Task: estimate the r2SCAN molecular dynamics result for the recoil ejection of SiCl(NH2) from the surface of rearranged form of amorphous Si3N4 with NH2 and NH, then modified (added HCl: 3.4 per nm²) (kick along the outward normal to the group SiCl(NH2) as a whole, which has 2 Si-N bonds to the surface and whose Si lies 1.89 Å below the highest atom, 1.16 nm² cell at 0 K, one trajectory after a recoil of 17.62 eV) (remark: a learned potential made the glass).
Answer: m(SiCl(NH2)) within the atomic spheres at t = 8.23 fs 0.00 μ_B, m(SiCl(NH2)) within the atomic spheres at t = 16.82 fs 0.00 μ_B, m(SiCl(NH2)) within the atomic spheres at t = 27.31 fs 0.00 μ_B, m(SiCl(NH2)) within the atomic spheres at t = 40.81 fs 0.43 μ_B, m(SiCl(NH2)) within the atomic spheres at t = 56.99 fs 0.27 μ_B and m(SiCl(NH2)) within the atomic spheres at t = 74.47 fs 0.11 μ_B